First-principles data

Formula & Symmetry & Method & Result \\
\hline
Sc-Fe-Cu compound Sc6Fe2Cu & Immm & DFT (r2SCAN) & nearest neighbours (Fe–Fe) 2.17 Å; nearest neighbours (Sc–Fe) 2.61 Å; nearest neighbours (Sc–Cu) 2.81 Å \\
Rh2Ta9S6 (rhodium tantalum sulfide) & P-62m & DFT (r2SCAN) & nearest neighbours (Ta–S) 2.37 Å; nearest neighbours (Rh–Ta) 2.57 Å \\
Ca5PuN4 (calcium plutonium nitride) & C2/m & DFT (r2SCAN) & nearest neighbours (Pu–N) 2.37 Å; nearest neighbours (Ca–N) 2.38 Å \\
C15H15F2NO3 & P-1 & r2SCAN+rVV10 & nearest neighbours (C–H) 1.08 Å; nearest neighbours (C–O) 1.21 Å; nearest neighbours (C–C) 1.33 Å; nearest neighbours (C–F) 1.35 Å; nearest neighbours (C–N) 1.37 Å \\